Computed values

According to DFT (LDA), MgAuN (F-43m) has a near-Fermi-level density of states (DOS, window half-width ≈ 0.2 eV) of 0.295 states/eV per atom and an average vF of 3.154 10⁵ m/s. At the DFT-PBEsol level, La2RuAlO6 (#123) (at 3 GPa) shows a near-Fermi-level density of states (DOS, window half-width ≈ 0.2 eV) of 0.348 states/eV per atom and a DOS spin polarization near EF of -4.11 %. At the r²SCAN+rVV10 level, In3AlN2As2 (#160) shows a near-Fermi-level density of states (DOS, window half-width ≈ 0.2 eV) of 0.081 states/eV per atom. At the DFT-PBEsol level, Ru3Sb4 (C2/m) shows a near-Fermi-level density of states (DOS, window half-width ≈ 0.2 eV) of 0.574 states/eV per atom.